When CH3C(O)CC(CH3)O* → CH3CCC(CH3)O* + O* on Co/Si-terminated CoSi2(110) is calculated with optB88-vdW//rev-vdW-DF2 (remark: the same calculation in rev-vdW-DF2 missed its lab check; the surface itself rearranges), the activation barrier from the adsorbed reactant is 0.68 eV.